DFT results

the cubic Be2C(111)/cubic InSb(111)A heterojunction was studied in r²SCAN+rVV10 with HSE06 band edges, where its valence offset (film less substrate) equals -0.344 eV and its conduction offset (film less substrate) equals 1.35 eV.

Within r²SCAN+rVV10 with HSE06 band edges, the hexagonal GaN(0001)A/GaSe(0001) [P6_3/mmc] heterojunction is found to have a valence offset (film less substrate) of -2.25 eV and a conduction offset (film less substrate) of -0.844 eV.

Within r²SCAN+rVV10, Cr(110) on a LiTaO3(10−10) (lithium niobate type) substrate is found to have a spacing of 1.53 Å.

Within r²SCAN, Zr3Ga5 intermetallic in #63 is found to have a density of 7.28 g/cm³, an energy above competing phases of -4 meV/atom, a cohesive energy of 4.58 eV/atom and a states at Fermi level of 0.34 per eV per atom.

Within r²SCAN, VZn2 intermetallic in #139 is found to have a density of 7.26 g/cm³, an energy above competing phases of -23 meV/atom, a cohesive energy of 2.64 eV/atom and a states at Fermi level of 0.31 per eV per atom.

Within r²SCAN+rVV10 with HSE06 band edges, Pnma SrCaSn(100) on P63mc AlN(10-10) is found to have a valence offset (film less substrate) of 3.57 eV and a conduction offset (film less substrate) of -1.45 eV.

Within r²SCAN+rVV10, P6/mmm VB2(10-11) on P-3m1 CaCd2As2(0001) (remark: this method failed a lab check: work of separation) is found to have a work of separation of 1.16 J/m².

Sc3Si5 on AlAs(110) was studied in r²SCAN with HSE06 band edges (remark: this method failed a lab check: a barrier's change between two contacts on one III–V crystal; this method failed a lab check: a barrier's change between two nitrides or other such compounds on Si or Ge), where its electron barrier equals 0.587 eV and its hole barrier equals 1.41 eV.